Simulation summary

Sn3S2Se4 (R3, rhombohedral), under an applied pressure of 0.5 GPa by PBE+D3(BJ) -> lowest optical phonon at the zone centre (negative if imaginary) 59.66 cm⁻¹
Ga2SeTe2, sheet by PET-OMat-S (machine-learned potential) -> lowest optical phonon at the zone centre (negative if imaginary) -91.02 cm⁻¹
ScInGaN3 (P-3m1, trigonal) by GGA-PBE -> lowest optical phonon at the zone centre (negative if imaginary) 70.47 cm⁻¹
GeTi2VO8 (Cmm2, orthorhombic) by PET-OMat-S (machine-learned potential) -> lowest optical phonon at the zone centre (negative if imaginary) -122.0 cm⁻¹
Hf2ZrCP (R3m, rhombohedral) by PET-MAD-S 1.6 (machine-learned potential) -> lowest optical phonon at the zone centre (negative if imaginary) 84.96 cm⁻¹
ordered Cd0.5Hg0.5Te (P3m1, trigonal), (0001) biaxial strain, ε = +1.5% by PET-MAD-S 1.6+D3(BJ) (machine-learned potential) -> lowest optical phonon at the zone centre (negative if imaginary) 24.66 cm⁻¹
ordered Sn0.5Ge0.5Se2, two-dimensional crystal, biaxial in-plane strain ε = -1.2% by PET-OMAD-S (machine-learned potential) -> lowest optical phonon at the zone centre (negative if imaginary) 63.33 cm⁻¹
SrZn2N2 (P-3m1, trigonal) by GGA-PBE -> lowest optical phonon at the zone centre (negative if imaginary) 122.0 cm⁻¹
TaNbWC3 (Imm2, orthorhombic) by PET-OMat-S (machine-learned potential) -> lowest optical phonon at the zone centre (negative if imaginary) 70.23 cm⁻¹
β-quartz SiO2, (0001) biaxial strain, ε = +0.5% by Tersoff (force field) -> lowest optical phonon at the zone centre (negative if imaginary) -114.4 cm⁻¹
Zr5CuPb3 (P63/mcm, hexagonal) by GGA-PBE -> lowest optical phonon at the zone centre (negative if imaginary) 39.30 cm⁻¹
Ti2Ta2Ru5Al (Amm2, orthorhombic) by MACE-MPA-0 (machine-learned potential) -> lowest optical phonon at the zone centre (negative if imaginary) 77.97 cm⁻¹